1. CuAlTi2O6 [R3], -2.25% biaxial strain in the (0001) plane: r²SCAN (remark: doubtful) effective mass of electrons 2.97 m0
2. CsLuTi2O6 [P4/mmm]: MACE-MPA-0 (machine-learned potential) formation energy from the elements -2.95 eV per atom
3. Na4CdTl3 [P-4m2]: GGA-PBE (remark: doubtful) average DOS within approximately ±0.2 eV of the Fermi level 0.284 states/eV per atom
4. Pt2GeSi [Pmma], -2% biaxial strain in the (001) plane: GGA-PBEsol average volume per atom 14.7 Å³/atom